Calculated properties

When Ga4Se3S (Cm) (Cm order with 50% unlike pairs) is calculated with HSE06+D3, the total energy with respect to the Cm configuration with 39% unlike-atom pairs is -1.584 meV per atom.